compound & space group & system & functional & result \\
\hline
rhombohedral V$_3$FeSi$_4$ & R3, no. 146 & in the Mn$_3$FeSi$_4$ lattice & GGA-PBEsol & mean density of states in a window of roughly ±0.2 eV centred on E$_F$ 0.580 states/eV per atom \\
InS & - & two-dimensional (2D) nanosheet & HSE06@PBE & valence band maximum below the vacuum level 6.85 eV \\